Calculated properties

When ScInO3 (space group #148) is calculated with PET-MAD-S 1.6 (machine-learned potential) (remark: without LO-TO splitting), the highest zone-center phonon frequency is 635 cm⁻¹.
We ran PET-OMAD-S (machine-learned potential) on Na2MgZrTe4 (space group #10) (remark: without LO-TO splitting) and found that its highest zone-center phonon frequency is 223 cm⁻¹.
When TiAl2 (space group #65) is calculated with PET-MAD-S 1.6 (machine-learned potential) (remark: without LO-TO splitting), the highest zone-center phonon frequency is 354 cm⁻¹.
When Nb2Ir3 (space group #71) is calculated with HSE (remark: without LO-TO splitting), the highest zone-center phonon frequency is 253 cm⁻¹.
We ran GGA-PBEsol on YCuAu4 (space group #160) (remark: without LO-TO splitting) and found that its highest zone-center phonon frequency is 260 cm⁻¹.
We ran GGA-PBEsol on CsRb2PF6 (space group #146) (remark: without LO-TO splitting) and found that its highest zone-center phonon frequency is 630 cm⁻¹.
We ran optB88-vdW on VPt (space group P4/mmm) (+1% uniaxial strain along [001]) (remark: without LO-TO splitting) and found that its highest zone-center phonon frequency is 216 cm⁻¹.
We ran WC on CuIn (space group #194) (remark: without LO-TO splitting) and found that its highest zone-center phonon frequency is 244 cm⁻¹.
We ran GGA-PBEsol on BAl2N3 (space group #9) ((100)-plane biaxial strain: -1%) (remark: without LO-TO splitting) and found that its highest zone-center phonon frequency is 870 cm⁻¹.
We ran GGA-PBEsol on Ni2PtAg3Bi6 (space group R-3) (remark: without LO-TO splitting) and found that its highest zone-center phonon frequency is 174 cm⁻¹.
When AgIn2PSe2 (space group #119) (biaxially strained by +1% in the (001) plane, cell otherwise fixed) is calculated with r²SCAN (remark: without LO-TO splitting), the highest zone-center phonon frequency is 305 cm⁻¹.
We ran PET-MAD-S 1.6+D3(BJ) (machine-learned potential) on SrCu2Te2 (space group #139) ([100] axis strained by +2.4%, remaining dimensions unchanged) (remark: without LO-TO splitting) and found that its highest zone-center phonon frequency is 146 cm⁻¹.